Compound & Case & Functional & Remark & Mean ICOHP of the intact back bonds to S before the modification (surface Mo bonded to 1 F of the added atoms) [eV] & Mean ICOHP of the intact back bonds to S after the modification (surface Mo bonded to 1 F of the added atoms) [eV] \\
\hline
single-layer MoS2 after substitution of 2.9 S/nm² by F & 1.40 nm² cell & r²SCAN+rVV10 & from a provisional projection & -3.46 & -3.51 \\